Computed values

[PBEsol] perovskite SrTiO3 with 2 Ta for Ti and 1 Sr vacancy in 4 formula units, lowest arrangement found, stress-free, space group C2, pseudocubic axes a ≤ b ≤ c (remark: not checked against measurements; omits the quantum motion that keeps real SrTiO3 non-polar; includes local shifts around the defects): mean polar displacement of Ti along a = 0.000 Å, mean polar displacement of Ti along b = 0.000 Å, mean polar displacement of Ti along c = 0.041 Å
[PBEsol (partly with r2SCAN force constants) + T-matrix and Boltzmann transport] ZnO, Be_Zn, defect conc. 1E20/cm³, charge 0 (remark: the same calculation in r2SCAN missed its lab check): mean phonon-defect scattering rate from the force-constant change alone (1.5 THz) = 1.4 ns⁻¹, mean phonon-defect scattering rate from the force-constant change alone (2 THz) = 3.6 ns⁻¹, mean phonon-defect scattering rate from the force-constant change alone (3 THz) = 26 ns⁻¹, mean phonon-defect scattering rate from the force-constant change alone (4 THz) = 42 ns⁻¹
[PBEsol] alpha-MoSi2 (space group I4/mmm, #139), P_Si (remark: not checked against measurements): change in formation energy at a hydrostatic volume change of -1.5% = -16 meV, change in formation energy at a hydrostatic volume change of +1.5% = 15 meV, change in formation energy at -2% biaxial strain in the (001) plane = 40 meV, change in formation energy at +2% biaxial strain in the (001) plane = -46 meV, change in formation energy at -1% strain under uniaxial stress along [100] = 4 meV, change in formation energy at +1% strain under uniaxial stress along [100] = -11 meV
[B2GP-PLYP-D3(BJ)//ωB97X-D3(BJ)] the gas-phase dissociative ionization e⁻ + tBuSH → StBu⁺ (rearranged) + H + 2 e⁻, parent molecule: tert-butanethiol (remark: not checked against measurements): thermochemical threshold energy at 0 K = 9.97 eV
[transition-state theory on r2SCAN+rVV10] ZrO2 (amorphous), reaction Zr-O + H2O → Zr-OH + H-O of one molecule with one Zr-O bond, for one representative 2.02 Å Zr–O bond, attacked Zr coordinated by 7 O, leaving O by 3 Zr, at 107° and 145° to the breaking bond (remark: not checked against measurements; a learned potential made the glass; other bonds change too; may be several orders of magnitude too high; the search is unsure in glasses with a metal; rough, as the saddle's unstable mode wasn't resolved; the attacked bond doesn't fully break; no tunnelling or back reaction): log10 of the rate per bond in s⁻¹ (in equilibrium with the gas at 1 bar, 25 °C) = -18.8
[r2SCAN] amorphous Ga-Zn-O with Ga:Zn = 1:1, Zn atom (bonded to 5 O; 3.14 Å from the defect) at an O vacancy (charge 0; the missing O was bonded to 3 Ga; nearest metals Ga at 1.5 Å, Ga at 1.7 Å, Ga at 2.7 Å, Zn at 3.1 Å and Zn at 3.2 Å) (remark: such values missed their lab check; a learned potential made the glass): quadrupole coupling C_Q of ⁶⁷Zn = 12.6 MHz, field-gradient asymmetry η = 0.83
[r2SCAN on PBEsol geometries] amorphous Mo80P20, melt-quenched (remark: a learned potential made the glass): density of states at the Fermi level = 0.69 states/(eV atom)
[r2SCAN ΔSCF on r2SCAN+rVV10 geometries] H–Si(100)(2×1) with one Si–H bond per dimer atom, surface Si atom (bonded to H and 2 Si, and to O of the adsorbate; level with the adsorbate-free surface's top heavy atom) beside reacted SOCl2 (split into ClOS (on Si) and Cl (on Si)), adsorbed at an areal density of 0.85/nm² (remark: its lab check passed, but had no case like this; other products may be lower): core-level Si 2p3/2 binding energy (from the vacuum level of the adsorbate-free surface, calibrated to one measured line) = 104.96 eV, core-level Si 2p3/2 binding-energy shift (relative to the substrate's own line) = 1.11 eV, initial-state part of the Si 2p3/2 shift (relative to the substrate's own line) = 0.56 eV, final-state (screening) part of the Si 2p3/2 shift (relative to the substrate's own line) = 0.55 eV